Computed values

r²SCAN molecular dynamics predicts that the recoil ejection of HfF from the surface of (-111) surface of monoclinic HfO2, originally clean, then F-substituted (O replaced by 2 F, 3.1 per nm²) (single trajectory, E_recoil = 16.55 eV, HfF with its bridging ligands kicked collectively along the outward normal, 4 Hf–O + 2 Hf–F + 1 F–Hf bonds to the surface, Hf depth 1.78 Å below the top atom, cell area 1.31 nm², 0 K, leaving fragment = kicked atoms + ligands still attached − any lost) (remark: may be off, as the trajectory didn't conserve energy well) has a sphere-projected magnetic moment of the leaving fragment at 14.38 fs of 0.00 μB, a sphere-projected magnetic moment of the leaving fragment at 26.82 fs of 0.00 μB, a sphere-projected magnetic moment of the leaving fragment at 43.66 fs of 0.00 μB, a sphere-projected magnetic moment of the leaving fragment at 63.08 fs of 0.00 μB, a sphere-projected magnetic moment of the leaving fragment at 88.12 fs of 0.00 μB and a sphere-projected magnetic moment of the leaving fragment at 116.91 fs of 0.00 μB.

r²SCAN molecular dynamics predicts that the recoil ejection of Si from the surface of rearranged amorphous SiO2 with OH (kick along the outward normal to the Si atom and not to its ligands, which has 4 Si-O bonds to the surface or its ligands and lies 2.57 Å below the highest atom, 1.45 nm² cell at 0 K, one trajectory after a recoil of 29.8 eV, the departing fragment being the kicked atoms with any ligands that hung on them, less any that have broken away) (remark: a learned potential made the glass) has a sphere-projected magnetic moment of the leaving fragment at 5.92 fs of 0.00 μB, a sphere-projected magnetic moment of the leaving fragment at 12.6 fs of 0.39 μB, a sphere-projected magnetic moment of the leaving fragment at 19.4 fs of 0.26 μB, a sphere-projected magnetic moment of the leaving fragment at 27.54 fs of 0.30 μB, a sphere-projected magnetic moment of the leaving fragment at 35.98 fs of 0.32 μB and a sphere-projected magnetic moment of the leaving fragment at 45.77 fs of 0.31 μB.